Simulation summary

With PET-OMAD-S (machine-learned potential), we obtain for BaH6Mg2 (space group P4/mmm, #123) a lowest optical phonon at the zone centre (negative if imaginary) of 160.2 cm⁻¹.